Calculated properties

With r2SCAN+rVV10, we obtain for CaNb2O4(100) (Pbcm) with a ZnTe(100) (F-43m) overlayer a work of separation per unit area of 0.93 J m⁻², a minimum distance across the interface d_min of 2.52 angstrom and an interface dipole barrier of 0.10 eV. Calculations on MnPS3(001) (C2/m) with a Ti(0001) (P63/mmc) overlayer with r2SCAN+rVV10 (remark: this method failed a lab check: work of separation) yield a work of separation per unit area of 4.22 J m⁻². With r2SCAN+rVV10, we obtain for YSi2(103) (I41/amd) with a TaS3(10-1) (P21/m) overlayer a work of separation per unit area of 0.57 J m⁻², a minimum distance across the interface d_min of 2.22 angstrom and a contact potential V_c of 0.62 eV. Calculations on IrO2(110) (P42/mnm) with a WC(10-10) (P-6m2) overlayer with r2SCAN+rVV10 yield a work of separation per unit area of 2.31 J m⁻², a minimum distance across the interface d_min of 1.45 angstrom and a contact potential V_c of -0.51 eV. Calculations on CuPN2(101) (I-42d) with an AlSb(100) (F-43m) overlayer with r2SCAN+rVV10 yield a work of separation per unit area of 2.17 J m⁻², a minimum distance across the interface d_min of 1.86 angstrom and an interface dipole barrier of -0.11 eV. With r2SCAN+rVV10, we obtain for CuPd(110) on Mo-ended MoC(0001) (tungsten carbide structure) an interface separation energy of 4.23 J m⁻², a W_ad (capped at 2γ_metal) of 3.90 J m⁻², a wetting angle of 0 deg and an interfacial separation of 2.24 angstrom. With r2SCAN+rVV10, we obtain for Ia-3 AgSbF6(110) on R-3c AlF3(10-14) a work of separation per unit area of 0.66 J m⁻², a minimum distance across the interface d_min of 1.89 angstrom and an interface dipole barrier of -1.57 eV. With r2SCAN+rVV10, we obtain for Rh(111) on LaGaO3(120) (orthorhombic perovskite structure) (remark: this method failed a lab check: a work of adhesion's change between two substrates) an interface separation energy of 1.62 J m⁻², a W_ad (capped at 2γ_metal) of 1.62 J m⁻² and a wetting angle of 113 deg. With r2SCAN+rVV10, we obtain for Pd(111) on Zr-terminated CaZrO3(010) (orthorhombic perovskite type) (remark: this method failed a lab check: a work of adhesion's change between two substrates) an interface separation energy of 1.56 J m⁻², a W_ad (capped at 2γ_metal) of 1.56 J m⁻² and a wetting angle of 100 deg. With r2SCAN+rVV10, we obtain for Ca2Nb2O7(110) (Fd-3m) with a TiPtSn(110) (F-43m) overlayer a work of separation per unit area of 0.86 J m⁻², a minimum distance across the interface d_min of 1.86 angstrom and an interface dipole barrier of 1.02 eV. With r2SCAN+rVV10, we obtain for AlInP2(112) (P-4m2) [zincblende (110)] with a BeTe(110) (F-43m) overlayer a work of separation per unit interface area of 1.57 J m⁻², a closest atomic contact across the interface of 2.14 angstrom and an interface dipole potential step of 0.01 eV. With r2SCAN+rVV10, we obtain for LiPb(01-12) (R-3m) with a WN(0001) (P-6m2) overlayer a work of separation per unit area of 2.92 J m⁻², a minimum distance across the interface d_min of 2.84 angstrom and a contact potential V_c of 1.49 eV. Calculations on Bi2Se3(0001) (R-3m) with a BaSnF6(11-20) (R-3) overlayer with r2SCAN+rVV10 yield a work of separation per unit area of 0.20 J m⁻², a minimum distance across the interface d_min of 2.96 angstrom and an interface dipole barrier of -0.01 eV. Calculations on P-3m1 CaI2(0001) on P63/mmc BN(0001) with r2SCAN+rVV10 yield a work of separation per unit area of 0.23 J m⁻², a minimum distance across the interface d_min of 3.62 angstrom and an interface dipole barrier of 0.11 eV. With r2SCAN+rVV10, we obtain for BN(111)B (F-43m) with a ZnGeO3(0001) (R-3) overlayer a work of separation per unit area of 2.12 J m⁻², a minimum distance across the interface d_min of 1.43 angstrom and an interface dipole barrier of -1.58 eV. With r2SCAN+rVV10, we obtain for GaAs(100) (F-43m) with a ZnGeAs2(100) (I-42d) overlayer, fit 2 a work of separation per unit interface area of 2.08 J m⁻², a closest atomic contact across the interface of 2.42 angstrom and an interface dipole potential step of -0.17 eV.